defect zinc-blende Si3P4 by DFT-r2SCAN => vibrational free energy at 50 K 58 meV per atom, vibrational free energy at 100 K 57 meV per atom, vibrational free energy at 200 K 48 meV per atom, vibrational free energy at 298 K 31 meV per atom, vibrational free energy at 600 K -58 meV per atom, vibrational free energy at 1000 K -234 meV per atom
CsIO4 (Pnma) by DFT-r2SCAN => u_rms(O) along a at 298 K 0.231 Å, root-mean-square displacement of oxygen atoms along b at 298 K 0.236 Å, O c-axis RMS displacement at 298 K 0.224 Å
stannite-type Cu2HgSnS4 by DFT-r2SCAN (remark: without LO-TO splitting) => maximum zone-center phonon frequency (no LO-TO splitting) 343 cm-1
CaCdSn (P-62m), electrons by r²SCAN with spin–orbit coupling (remark: The undoped crystal's own electrons and holes change the coefficient by 10 μV/K or more up to 10²⁰ per cm³ at 300 K, up to 10²¹ at 600 K and up to 10²¹ at 900 K, and the second set's often at heavier doping and lower temperature too. Those values hang on the overlap, and on giving electrons and holes the same relaxation time. r2SCAN can close a real gap. HSE06 gives these bands no gap) => largest ratio of power factor to scattering time at 300 K 17 ×10¹⁰ W/(m K² s), largest ratio of power factor to scattering time at 600 K 35 ×10¹⁰ W/(m K² s), largest ratio of power factor to scattering time at 900 K 53 ×10¹⁰ W/(m K² s)
Sc2Se3 (P21/m), at 300 K by r²SCAN+rVV10 => cutoff frequency for 50% of the phonon heat transport 43 cm-1, cutoff frequency for 90% of the phonon heat transport 122 cm-1
SmPtP (P-6m2) by DFT-r2SCAN => V/N 19.8 A^3/atom
ScInS2 (R-3m) by r²SCAN with spin–orbit coupling (remark: The undoped crystal's own electrons and holes change the coefficient by 10 μV/K or more up to 10¹⁸ per cm³ at 600 K and up to 10¹⁹ at 900 K, and the second set's often at heavier doping and lower temperature too. Those values hang on the gap, and on giving electrons and holes the same relaxation time. r2SCAN usually makes a gap too narrow. HSE06 gives these bands a gap of 0.82 eV) => S (undoped, 300 K) 476 μV/K, S (undoped, 600 K) 222 μV/K, S (undoped, 900 K) 143 μV/K
A15 Nb3Ir, 300 K by DFT-r2SCAN => cubic anharmonicity of the forces at classical thermal amplitudes as a percentage of the harmonic term 10, four-phonon percentage of the total scattering rate of heat-carrying phonons 5, off-diagonal contribution to lattice thermal conductivity in percent 2